Computed values

Task: estimate the rev-vdW-DF2 result for the band of the symmetric N-C stretch of CH2 bonded to C and N (mixed with the N-Si stretch of SiH2 bonded to N and O; rock of CH3 bonded to C; the lower in wavenumber of 2 such; one mode per cell) at the reacting site before the step O-H* + O-SiH2(NEt2)* → (O)2SiH2* + HNEt2 (earlier: SiH2(NEt2)2 binds at O-H and loses NEt2 as HNEt2) on OH-terminated amorphous InGaZnO4 (6.9 OH nm⁻²) (cell area 1.2 nm²) (remark: such values missed their lab check in r2SCAN+rVV10; one small patch, and a learned potential made the glass).
Answer: ν̃_harm 642 cm⁻¹

Task: estimate the r2SCAN+rVV10 result for the band of the bend of CH bonded to two C and Ru (the 7th highest in wavenumber of 7 such; 6 modes per cell) at the reacting site after the step RuCp2 → Ru(C5H5)* + C5H5* on pristine Ru(0001) (cell area 1.0 nm²) (remark: such values missed their lab check in r2SCAN+rVV10; the product may have lower forms).
Answer: intensity-weighted band center in the harmonic approximation 779 cm⁻¹ and harmonic frequency with H replaced by D 584 cm⁻¹

Q: What does rev-vdW-DF2 give for the band of the antisymmetric C-H stretch of CH3 bonded to N (the higher in wavenumber of 2 such; one mode per cell) at the reacting site after the step SiMe3(NMe2) → SiMe3* + NMe2* on ZrO2(-111) (monoclinic, clean surface) (cell area 1.3 nm²) (remark: such values missed their lab check in r2SCAN+rVV10; the product may have lower forms)?
A: The ν̃_harm is 2981 cm⁻¹.

Task: estimate the HSE06 at r2SCAN's lattice result for a substitutional boron impurity at the silicon site complexed with antisite silicon on the hafnium sublattice in hafnon (hafnium(IV) silicate) (charge -1, Cs symmetry, local vibrational mode: the 3rd highest of 3, in a phonon gap) (remark: its lab check passed, but had no case like this).
Answer: harmonic wavenumber for a supercell of 96 lattice sites with single-k-point sampling 807 cm⁻¹